[ωB97M-V//r²SCAN+rVV10] LaF3(0001) facet, ligand transfer F* + SiFCl3 → Cl* + SiF2Cl2, which hands Cl to a top La atom (originally bonded to 9 F), surface area of 1.33 nm² per cell (remark: r2SCAN+rVV10 missed its lab check on barriers; a lower path may exist; a more strongly bound state lies off this path; other bonds change too): overall barrier (largest rise from any state to a later one, desorption included) = 0.47 eV
[BEEF-vdW on rescaled rev-vdW-DF2 geometries] B penetration into RhAl(110) (Al/Rh termination), 1.3 B/nm², most stable surface site → most stable subsurface site within the top 2.15 Å (remark: not checked against measurements; run without spin, though it may be magnetic): overall barrier (without zero-point energy) = 0.85 eV
[HSE06-D3(BJ)//r²SCAN+rVV10 with a ωB97M-V cluster correction] β-phase Si3N4 (0001) surface functionalized with NH2 at 6.0 groups/nm² and NH at 6.0 groups/nm², etch step (*N)2(*NH)Si(CH3) + HF(g) + H2O(g) → (*N)2SiF(CH3)···*NH2 + H2O(g) (HF adding across the Si-N back bond (to *NH), with H2O as the proton's relay), simulation cell of 1.50 nm² (remark: r2SCAN+rVV10 missed its lab check on barriers; a better way to the gas may need less; a proton is already shared or passed in the adsorbed state): overall barrier (largest rise from any state to a later one, desorption included) = 1.86 eV
[BEEF-vdW on rescaled rev-vdW-DF2 geometries] outward oxygen transport at the (111)-oriented palladium surface, 10.1 O/nm² adlayer (6/cell), weakest-bound atom, 2.15–4.3 Å deep → subsurface ≤ 2.15 Å deep, most stable site of each range, rest on the surface (remark: not checked against measurements; the saddle leads to a state with another adatom moved): overall barrier (without zero-point energy) = 0.39 eV
[BEEF-vdW on rescaled rev-vdW-DF2 geometries] inward transport of atomic boron at the NiSi2 (111) facet terminated by silicon, 2.0 B nm⁻², initial state: lowest-energy site ≤ 2.58 Å deep, final state: lowest-energy site 2.58–5.16 Å deep (remark: not checked against measurements; a host atom moved far off its site; metastable, as a structure with a displaced host atom lies lower; a lower minimum on the outer side makes the barrier from there higher; the saddle leads to a state with a displaced host atom): overall barrier (without zero-point energy) = 0.84 eV
[ωB97M-V//r²SCAN+rVV10] (-111)-oriented β-ZrF4 surface, ligand transfer F* + Ga(CH3)3 → CH3* + GaF(CH3)2, which hands CH3 to a top Zr atom (originally bonded to 6 F), surface area of 1.80 nm² per cell (remark: r2SCAN+rVV10 missed its lab check on barriers; a higher saddle may lie on the way; a lower path may exist; a more strongly bound state lies off this path): overall barrier (largest rise from any state to a later one, desorption included) = 1.74 eV
[RPBE on rescaled rev-vdW-DF2 geometries] outward nitrogen transport at the (110)-oriented copper surface, 1.8 N nm⁻², initial state: lowest-energy site 2.15–4.3 Å deep, final state: lowest-energy site ≤ 2.15 Å deep (remark: the same calculation in rev-vdW-DF2 missed its lab check; a whole plane shifted sideways, so it may depend on the slab's size): overall barrier (without zero-point energy) = 0.68 eV
[HSE06-D3(BJ)//r²SCAN+rVV10] hydroxylated hexagonal La2O3(0001), with 10.0 OH per nm², reaction O-H* + Si2Cl6 → O-Si(SiCl3)Cl2* + HCl (first ligand exchange; SiCl3 = trichlorosilyl), 1.20 nm² cell (remark: r2SCAN+rVV10 missed its lab check on barriers; a higher saddle may lie on the way; a lower path may exist; the path ends above the lowest product, and the step's own rise may be far lower; the products lie above the transition state; the saddle covers only part of the step; the saddle may be that of another motion): overall barrier (largest rise from any state to a later one, desorption included) = 1.88 eV
[r²SCAN+rVV10] hydroxylated β-Ga2O3(010) surface (5.8 terminal OH nm⁻², 5.8 bridging OH nm⁻²), reaction O-H* + Sn(OMe)4 → O-Sn(OMe)3* + MeOH (first ligand exchange), A = 1.37 nm² per surface cell (remark: this method missed its lab check on barriers; a higher saddle may lie on the way; other bonds change too; the path ends above the lowest product, and the step's own rise may be far lower): overall barrier (largest rise from any state to a later one, desorption included) = 3.06 eV
[rev-vdW-DF2] outward B diffusion step at the TiSi(210) surface terminated by Si and Ti, axes b < c < a, 1.0 B atoms/nm², from its most stable site 2.15 to 4.3 Å deep to that up to 2.15 Å deep (remark: not checked against measurements): overall barrier (without zero-point energy) = 1.85 eV, zero-point correction to the barrier = -0.01 eV, rate prefactor (300 °C) = 7e+12 s⁻¹
[rev-vdW-DF2] inward diffusion of P at the Al/Sc-terminated Al3Sc(111) surface, 1.1 P atoms/nm², from its most stable site on the surface to that up to 2.15 Å deep (remark: not checked against measurements; the saddle leads to a state with a displaced host atom): overall barrier (without zero-point energy) = 1.58 eV, zero-point correction to the barrier = -0.01 eV
[RPBE//r²SCAN+rVV10] OH-terminated amorphous InGaZnO4 (6.9 OH/nm²), reaction O-Hf(C5H5)(NMe2)2* + H2O → O-Hf(C5H5)(NMe2)(OH)* + HNMe2 (co-reactant's ligand exchange; following O-H* + HfCp(NMe2)3 → O-Hf(C5H5)(NMe2)2* + HNMe2; the grafted Hf is bonded to two O of the surface), A = 1.16 nm² per surface cell (remark: r2SCAN+rVV10 missed its lab check on barriers; a higher saddle may lie on the way; a lower path may exist; one patch of a glass that a learned potential made; the path ends above the lowest product, and the step's own rise may be far lower; the saddle may be that of another motion): overall barrier (largest rise from any state to a later one, desorption included) = 0.58 eV
[RPBE//r²SCAN+rVV10] MgF2(110), ligand transfer F* + Sn(acac)2 → acac* + SnF(acac), which hands acac to a top Mg atom (originally bonded to 5 F), 1.58 nm² cell (remark: r2SCAN+rVV10 missed its lab check on barriers; a lower path may exist; a more strongly bound state lies off this path; the saddle may be that of another motion): overall barrier (largest rise from any state to a later one, desorption included) = 1.55 eV
[RPBE on rescaled rev-vdW-DF2 geometries] migration of the N atom deeper into tetragonal WSi2 at its Si-terminated (112) surface, N coverage 9.7 nm⁻² (8 per cell), least strongly bound atom, lowest-energy adsorption site → lowest-energy subsurface site (depth ≤ 2.15 Å), others stay on the surface (remark: not checked against measurements; the layer reconstructs the surface, and other reconstructions may be lower; metastable, as a structure with one of the layer's atoms under the surface lies lower; the highest saddle may be that of a move along the surface): overall barrier (without zero-point energy) = 1.40 eV
[ωB97M-V//r²SCAN+rVV10] hydroxylated monoclinic ZrO2(-111), with 2.3 terminal OH, 2.3 bridging OH and 2.3 H2O per nm², reaction O-H* + Zr(NMe2)4 → O-Zr(NMe2)3* + HNMe2 (first ligand exchange), 1.33 nm² cell (remark: r2SCAN+rVV10 missed its lab check on barriers; a barrierless path may exist; a lower path may exist; includes a rearrangement after desorption; other bonds change too): overall barrier (largest rise from any state to a later one, desorption included) = 0.03 eV
[HSE06-D3(BJ)//r²SCAN+rVV10 with a ωB97M-V cluster correction] 4H-SiC(0001) surface with each topmost Si atom terminated by one H atom, etch step (*C)3Si• + CF3I(g) → (*C)3SiI + CF3(g) (the dangling bond taking I from CF3I), simulation cell of 0.98 nm² (remark: r2SCAN+rVV10 missed its lab check on barriers; no saddle was found; on the hexagonally stacked one of this polytype's two terraces; semilocal DFT tends to lower or remove radicals' barriers): overall barrier (largest rise from any state to a later one, desorption included) = 0.08 eV
[HSE06-D3(BJ)//r²SCAN+rVV10] H-terminated Si(100)-(2×1) with one H per dimer atom, reaction Si-H* + Ta(NtBu)(NEt2)3 → Si-Ta(NtBu)(NEt2)2* + HNEt2 (ligand exchange on a hydrogen-ended surface), in-plane supercell area of 1.18 nm² (remark: not checked against measurements): overall barrier (largest rise from any state to a later one, desorption included) = 0.79 eV